Simulation summary

Within GGA-PBE, Sn$_2$SiGe$_5$ [Ima2, orthorhombic] is found to have a density of 4.938 g/cm³, a mean distance to the nearest neighbour of 2.532 Å, a lattice constant a of 8.419 Å, a lattice constant b of 8.438 Å, a lattice constant c of 11.90 Å and a mean distance from Sn to its 4 nearest neighbours of 2.666 Å.
Pb$_4$HfZr$_3$O$_{12}$ [I4mm, tetragonal] was studied in GGA-PBEsol, where its density equals 8.542 g/cm³, its mean distance to the nearest neighbour equals 2.129 Å, its lattice constant a equals 8.226 Å, its lattice constant c equals 8.463 Å, its mean distance from Hf to its 6 nearest neighbours equals 2.078 Å and its mean distance from Zr to its 6 nearest neighbours equals 2.096 Å.
HfNi$_4$AsP [Cmmm, orthorhombic] was studied in r2SCAN meta-GGA, where its density equals 9.880 g/cm³, its mean distance to the nearest neighbour equals 2.314 Å, its lattice constant a equals 9.820 Å, its lattice constant b equals 9.840 Å, its lattice constant c equals 3.612 Å and its mean distance from As to its 6 nearest neighbours equals 2.332 Å.
TiSO [Cmmm] was studied in GGA-PBEsol, where its density equals 3.802 g/cm³, its mean distance to the nearest neighbour equals 2.095 Å, its lattice constant a equals 6.546 Å, its lattice constant b equals 8.519 Å, its lattice constant c equals 3.005 Å and its mean distance from O to its 3 nearest neighbours equals 1.977 Å.
AlNbO$_4$ [Cmc2$_1$, orthorhombic] was studied in r2SCAN meta-GGA, where its density equals 4.264 g/cm³, its mean distance to the nearest neighbour equals 1.826 Å, its lattice constant a equals 3.567 Å, its lattice constant b equals 16.15 Å, its lattice constant c equals 4.973 Å and its mean distance from Nb to its 5 nearest neighbours equals 1.950 Å.
AlGaN2 [Cm] was studied in GGA-PBEsol, where its density equals 4.742 g/cm³, its mean distance to the nearest neighbour equals 1.905 Å, its lattice constant a equals 11.55 Å, its lattice constant b equals 3.148 Å, its lattice constant c equals 5.445 Å and its β of the conventional cell equals 118.1 °.
Within GGA-PBE, In2Ga2SbP3 [R3m] is found to have a density of 4.684 g/cm³, a mean distance to the nearest neighbour of 2.509 Å, a lattice constant a of 4.159 Å, a lattice constant c of 41.46 Å, a mean distance from P to its 4 nearest neighbours of 2.517 Å and a mean distance from Sb to its 4 nearest neighbours of 2.728 Å.
GaB$_5$As$_6$ [Cm, monoclinic] was studied in GGA-PBE, where its density equals 5.148 g/cm³, its mean distance to the nearest neighbour equals 2.112 Å, its lattice constant a equals 13.14 Å, its lattice constant b equals 3.485 Å, its lattice constant c equals 8.397 Å and its β of the conventional cell equals 105.9 °.
Mg$_4$I$_5$Br$_3$ [Cm, monoclinic] was studied in PBE+D3(BJ), where its density equals 4.322 g/cm³, its mean distance to the nearest neighbour equals 2.780 Å, its lattice constant a equals 13.84 Å, its lattice constant b equals 8.037 Å, its lattice constant c equals 6.713 Å and its β of the conventional cell equals 91.75 °.
Na$_4$RuIrO$_6$ [C2, monoclinic] was studied in GGA-PBE, where its density equals 5.741 g/cm³, its mean distance to the nearest neighbour equals 2.126 Å, its lattice constant a equals 5.490 Å, its lattice constant b equals 9.503 Å, its lattice constant c equals 5.653 Å and its β of the conventional cell equals 109.3 °.
AgTeSe$_2$ [I4/mmm, tetragonal] was studied in GGA-PBE, where its density equals 6.814 g/cm³, its mean distance to the nearest neighbour equals 2.830 Å, its lattice constant a equals 5.820 Å, its lattice constant c equals 5.660 Å, its mean distance from Te to its 6 nearest neighbours equals 2.884 Å and its mean distance from Se to its 6 nearest neighbours equals 2.884 Å.
Sn$_3$SiGe$_4$ [P-43m, cubic] was studied in r2SCAN meta-GGA, where its density equals 5.245 g/cm³, its mean distance to the nearest neighbour equals 2.523 Å, its lattice constant a equals 5.978 Å, its mean distance from Si to its 4 nearest neighbours equals 2.456 Å and its mean distance from Sn to its 4 nearest neighbours equals 2.636 Å.